Simulation summary

| Compound | Method | Energy change from the start [eV] |
|---|---|---|
| Si: the Si(001) surface with 3 O and 2 Si added, structure 21d0ca | r²SCAN | -3.26 |
| SiO2: α-quartz with 2 C, 1 O and 2 H added, structure a7edff | PBEsol | -0.39 |